Simulation summary

compound, space group, system, method, result
HfAg3S4, P-43m, -, vdW-DF2, D(E) averaged from about 0.2 eV below to about 0.2 eV above EF 0.841 states/eV per atom; G_Hill 6.38 GPa; polycrystalline Young's modulus (Hill) 17.25 GPa; second-order elastic constant C11 39.40 GPa; second-order elastic constant C12 9.56 GPa; second-order elastic constant C44 3.31 GPa
orthorhombic zirconium tungsten silicide (Zr2WSi6), C222, -, LDA, D(E) averaged from about 0.2 eV below to about 0.2 eV above EF 0.244 states/eV per atom
HfSn2Se6, R-3, +2.4% uniaxial strain along [11-20], rVV10, D(E) averaged from about 0.2 eV below to about 0.2 eV above EF 0.338 states/eV per atom; strain energy 3.139 meV/atom; σ_uniaxial (tensile > 0) 1.481 GPa
tetragonal Ge2Sn, I41/amd, -, HSE, D(E) averaged from about 0.2 eV below to about 0.2 eV above EF 0.011 states/eV per atom
Co3Si, P63/mmc, +3% biaxial strain in the (10-10) plane, TM, D(E) averaged from about 0.2 eV below to about 0.2 eV above EF 1.052 states/eV per atom; strain energy 28.97 meV/atom; average in-plane stress (tensile positive) 14.46 GPa
tetragonal intermetallic AuSn2In, I4/mmm, -, r²SCAN, "D(E) averaged from about 0.2 eV below to about 0.2 eV above EF 0.386 states/eV per atom; Drude ħω_p (rms average over x, y and z) 8.517 eV; ωp (basal plane) 8.425 eV; intraband plasma energy for polarisation parallel to the c axis 8.698 eV; direction-averaged ρλ 9.392 10⁻¹⁶ Ω m²; in-plane ρ0 × λ (⊥ c) 9.523 10⁻¹⁶ Ω m²"
D022 niobium trialuminide, -, -0.8% (110) biaxial strain, r²SCAN+D3(BJ), D(E) averaged from about 0.2 eV below to about 0.2 eV above EF 0.142 states/eV per atom; strain energy 2.350 meV/atom; average in-plane stress (tensile positive) -3.063 GPa
tetragonal intermetallic Ti2Pt3, I4/mmm, -, r²SCAN+SOC, D(E) averaged from about 0.2 eV below to about 0.2 eV above EF 0.880 states/eV per atom